Calculated properties

CoIr2W in Ama2
functional: PBEsol
net magnetic moment: 0.05 μB per atom

Al2GaInO6 in R3m, Mg-on-Ga substitution (MgGa), 1-in-4 replacement
functional: r2SCAN+rVV10
substitution energy: 0.50 eV

Sc5Co in C2/m, (100) surface, 5.1 Å film
functional: HSE06
remark: doubtful: it includes the strain energy of another functional's geometry
surface energy: 1.18 J/m²

orthorhombic BeN2Si(010) slab in Pna21, film thickness 8.6 Å
functional: HSE06
surface energy: 2.60 J/m²

MnPd14W in P4/mmm, neutral W on the Pd site (WPd) (site 4 of 5), simulation box of 32 atoms
functional: HSE06
density of states within about 0.4 eV of the Fermi level: 0.541 states/eV per atom
spin polarisation near the Fermi level: -4.43 %
net spin moment of the cell: 8.231 μB
largest spin moment on one atom: 4.389 μB

Ge4MoSi4W3 in P4mm, neutral Mo vacancy defect (VMo), simulation box of 48 atoms
functional: HSE06
density of states within about 0.4 eV of the Fermi level: 0.140 states/eV per atom

GeMn5(100) slab in Cmmm, film thickness 5.6 Å
functional: r²SCAN
net magnetic moment: 2.56 μB per atom

GaLiSSe in I212121
functional: HSE06
median energy of the optical transitions: 7.297 eV
energy of mixing from LiGaS2 and LiGaSe2 in the I-42d structure: 5.493 meV/atom

Rh5W4Zn(110) slab in P4/mmm, film thickness 5.8 Å
functional: HSE06
theoretical band gap: 0.00 eV

AlB2-type B2V in P6/mmm, La-on-vanadium substitution (La_V), 1-in-8 replacement
functional: r2SCAN+SOC
density of states within about 0.4 eV of the Fermi level: 0.451 states/eV per atom

AuCuIn4 in P4/mmm, neutral Cu vacancy defect (VCu), relative to the pure elements, supercell of 24 atoms
functional: PBEsol
remark: doubtful
formation energy: 0.57 eV

GeMg2O4 in Fd-3m, H-on-O substitution (HO), 1-in-32 replacement
functional: PBEsol
theoretical widest gap near the Fermi level: 2.432 eV
theoretical gap between filled and empty levels: 0.422 eV
experimental value: GeMg2O4 (spinel, Fd-3m): optical gap = 5.1 eV (film, spectroscopic ellipsometry)

MgRh2, (10-10) film, about 13 Å thick, with Al for the outermost Mg
functional: HSE12s
density of states within about 0.2 eV of the Fermi level: 0.381 states/eV per atom

AgAuInPd in I-4m2, Cd-on-Pd substitution (CdPd), with 20% cadmium
functional: PBEsol
lattice constant a: 4.224 Å
lattice constant c: 7.760 Å
mean distance from the doped site to its 12 nearest neighbours: 2.949 Å
change in volume per atom: 2.240 %

Sn3SrTi(11-20) slab in P63/mmc, film thickness 3.5 Å
functional: HSE06
work function: 4.37 eV

Cu4K2Se9Y4 in C2/m, neutral Se self-interstitial (Se_i), simulation box of 38 atoms
functional: HSE06
theoretical widest gap near the Fermi level: 1.950 eV
theoretical gap between filled and empty levels: 1.950 eV